DFT results

1. WAs2 [P63/mmc]: MACE-MPA-0 (machine-learned potential) (remark: doubtful: it relaxed to a cell whose proportions differ from the given one's by over 8%) volume per atom 18.9 Å³/atom
2. Mg2ZnS2Se [Cmc21]: r2SCAN+D4 mean electronic dielectric constant ε_∞ 4.441, mean long-wavelength refractive index 2.107
3. Rb2ZnH4 [I4/mmm]: PET-MAD-S 1.6 (machine-learned potential) (remark: without LO-TO splitting) ω_max(Γ) 1117 cm⁻¹
4. Ni3B [R-3c]: WC (remark: doubtful: it includes the strain energy of another functional's geometry) formation energy per atom -0.10 eV per atom [lab value: Ni3B (orthorhombic, Pnma): formation enthalpy -88.9 kJ/mol (298 K)]
5. half-Heusler TiCoAs [F-43m, No. 216]: r2SCAN volume per atom 14.4 Å³/atom
6. PbGe3 [R-3m, No. 166], fixed SnGe3 cell: HSEsol computed energy gap 0.00 eV
7. CdHgSeTe [Pm, No. 6], +1.6% uniaxial deformation along [001]: sX-LDA computed smallest valence-to-conduction band gap at the same k-point 0.306 eV
8. AlBN2 [P3m1, No. 156], pressure: 2.5 GPa: r2SCAN cell length a 2.848 angstrom, length of lattice vector c 4.636 angstrom, mass density 3.356 g/cc, mean NN distance 1.637 angstrom, minimum first-shell coordination distance d_min of N 1.515 angstrom, distance from nitrogen to the furthest atom in its first coordination sphere 1.877 angstrom
9. RbTaSCl4 [C2, No. 5], -1% isotropic strain within the (010) plane: r2SCAN E_strained − E_unstrained 0.424 meV per atom, average in-plane normal stress (+ tensile, − compressive) -0.237 GPa
10. Zr2SnS6 [C2/m, No. 12], fixed Zr2TiS6 cell: rVV10 (remark: without LO-TO splitting) ω_max(Γ) 338 cm⁻¹
11. Zn2CdAl2Se6 [P1, No. 1]: PBEsol formation energy per atom -0.71 eV per atom
12. VMnGa [I4mm], +1.5% uniaxial strain along [001], other dimensions held: PBEsol softest optical mode frequency at q = 0 (negative if unstable) 180.4 cm⁻¹
13. Sr2Ca2Ru4Si3Ge [I4mm, No. 107]: r2SCAN formation energy per atom -0.65 eV per atom
14. Sr4As2HBr [R-3m]: HSE06 computed smallest valence-to-conduction band gap at the same k-point 2.329 eV
15. MgZnSi2Sb3P [P1], +0.8% uniaxial strain along [001]: HSE06 computed energy gap 1.28 eV
16. Mn3Pt [P6_3/mmc, No. 194]: HSE06 (remark: doubtful: a missing or small moment may come from starting with too little spin, or none) density of states N(E) averaged over approximately E_F ± 0.2 eV 0.375 states/eV per atom